compound & case & theory & remark & vertical emission energy if radiative (electron capture at charge +3) [eV] \\
\hline
monoclinic HfO$_2$ & substitutional N impurity at the O site, O site, CN = 3 (Hf), d$_{avg}$ = 2.08 Å, M = 0 μB (q = +3), 1 μB (q = +2), metastable at q = +2 & DFT-HSE06 & one charge is never the lowest (negative U); a lower electronic state was found; such energies were too low in their lab check & 0.33 \\